With SevenNet-l3i5 (machine-learned potential), we obtain for AlGa2InO6 (Cm) (biaxial ε∥ = +1.5%, (010) plane) a strain-induced change in total energy of 4.669 meV atom⁻¹ and a mean in-plane stress (negative in compression) of 4.231 GPa. With DFT (LDA), we obtain for Sc2Ge2Te5 (P-3m1) (+2% uniaxial deformation along [1-100]) (remark: doubtful: it includes the strain energy of another functional's geometry) a strain-induced change in total energy of 7.295 meV atom⁻¹. With CHGNet 0.3.0 (machine-learned potential), we obtain for Hf2BaSrO6 (P4/mmm) (biaxial ε∥ = +1.6%, (110) plane) a strain-induced change in total energy of 6.173 meV atom⁻¹ and a mean in-plane stress (negative in compression) of 4.147 GPa. With PBE+D3(BJ), we obtain for Mo3TaS7Te (Cm) (biaxial ε∥ = -1%, (100) plane) a strain-induced change in total energy of 3.063 meV atom⁻¹ and a mean in-plane stress (negative in compression) of -2.503 GPa. Calculations on Ti5Zr (P-6m2) (+2% uniaxial deformation along [11-20]) with EAM (force field) yield a strain-induced change in total energy of 1.724 meV atom⁻¹ and a longitudinal stress in uniaxial tension (+) or compression (−) of 1.377 GPa. With GFN1-xTB (tight binding), we obtain for ordered Sn0.5Ge0.5 (Imm2) ((001)-plane biaxial strain: +1%, cell clamped out of plane) a strain-induced change in total energy of 2.593 meV atom⁻¹ and a mean in-plane stress (negative in compression) of 1.411 GPa. Calculations on Pb5S4Se (R-3m) (-0.8% uniaxial strain along [1-100]) with DFT-PBE yield a strain-induced change in total energy of 0.350 meV atom⁻¹ and a longitudinal stress in uniaxial tension (+) or compression (−) of -0.479 GPa. With MACE-MPA-0 (machine-learned potential), we obtain for TiNb2HfO8 (Cmm2) (+3% [001] uniaxial strain, lateral dimensions fixed) a strain-induced change in total energy of 9.800 meV atom⁻¹ and a longitudinal stress in uniaxial tension (+) or compression (−) of 8.367 GPa. Calculations on TiZrLi4Si2O10 (P4mm) ((001)-plane biaxial strain: +2.4%, cell clamped out of plane) with PET-OMat-S (machine-learned potential) yield a strain-induced change in total energy of 10.96 meV atom⁻¹ and a mean in-plane stress (negative in compression) of 6.461 GPa. With MACE-MPA-0 (machine-learned potential), we obtain for NaK2Cl3 (P-3m1) (biaxial ε∥ = -0.75%, (0001) plane) a strain-induced change in total energy of 0.307 meV atom⁻¹ and a mean in-plane stress (negative in compression) of -0.222 GPa. Calculations on Ga3In5Se5S3 (Pm) (biaxial ε∥ = +2%, (001) plane) with PBE+D3 yield a strain-induced change in total energy of 5.536 meV atom⁻¹ and a mean in-plane stress (negative in compression) of 1.554 GPa. With SevenNet-l3i5 (machine-learned potential), we obtain for Cu6PtRh (P-6m2) (biaxial ε∥ = +2%, (10-10) plane) a strain-induced change in total energy of 6.290 meV atom⁻¹ and a mean in-plane stress (negative in compression) of 4.012 GPa. Calculations on MoNbN2 (P-3m1) (-1.5% uniaxial deformation along [0001]) with PET-OMAD-S (machine-learned potential) yield a strain-induced change in total energy of 4.473 meV atom⁻¹ and a longitudinal stress in uniaxial tension (+) or compression (−) of -9.244 GPa. With DFT-PBEsol, we obtain for Al3IrRu4NbTi (Amm2) (biaxial ε∥ = -0.75%, (100) plane) a strain-induced change in total energy of 2.242 meV atom⁻¹ and a mean in-plane stress (negative in compression) of -3.001 GPa. With DFT (LDA), we obtain for GeSb2S4 (R3m) (+3% uniaxial deformation along [11-20]) a strain-induced change in total energy of 4.489 meV atom⁻¹ and a longitudinal stress in uniaxial tension (+) or compression (−) of 2.220 GPa. Calculations on BaSr2Ru3O9 (Cmmm) (-3% biaxial strain in the (100) plane) with SevenNet-l3i5 (machine-learned potential) yield a strain-induced change in total energy of 17.39 meV atom⁻¹ and a mean in-plane stress (negative in compression) of -6.838 GPa. With MACE-MPA-0 (machine-learned potential), we obtain for HfNbO4 (P-4m2) (-4.5% uniaxial strain along [100], other dimensions held) a strain-induced change in total energy of 27.03 meV atom⁻¹ and a longitudinal stress in uniaxial tension (+) or compression (−) of -17.78 GPa. Calculations on InGa3Al2N6 (R3) (-3% biaxial strain in the (0001) plane) with PET-OMAD-S (machine-learned potential) yield a strain-induced change in total energy of 27.11 meV atom⁻¹ and a mean in-plane stress (negative in compression) of -12.84 GPa. Calculations on BiMn (P63/mmc) (biaxial ε∥ = -1.2%, (0001) plane) with AM05 (remark: doubtful) yield a strain-induced change in total energy of 1.878 meV atom⁻¹. Calculations on A15 AuTa3 (biaxial ε∥ = +1.5%, (110) plane) with SevenNet-0 (machine-learned potential) yield a strain-induced change in total energy of 4.706 meV atom⁻¹ and a mean in-plane stress (negative in compression) of 2.799 GPa. With CHGNet 0.3.0 (machine-learned potential), we obtain for Mn2ZnSe4 (Fd-3m) (biaxial ε∥ = -1.5%, (001) plane) a strain-induced change in total energy of 0.938 meV atom⁻¹ and a mean in-plane stress (negative in compression) of -0.432 GPa. With SevenNet-l3i5 (machine-learned potential), we obtain for SnGeSi2O8 (Imm2) (biaxial ε∥ = +1%, (001) plane) a strain-induced change in total energy of 1.787 meV atom⁻¹ and a mean in-plane stress (negative in compression) of 2.950 GPa. With PET-MAD-S 1.6+D3(BJ) (machine-learned potential), we obtain for cubic double perovskite GaSr2SbO6 (biaxial ε∥ = +1%, (110) plane) a strain-induced change in total energy of 2.624 meV atom⁻¹ and a mean in-plane stress (negative in compression) of 3.411 GPa. Calculations on TiSiO4 (F-43m) (under +3.6% shear between [110] and [001]) with DFT-PBE yield a strain-induced change in total energy of 2.904 meV atom⁻¹ and a shear stress τ of 1.246 GPa.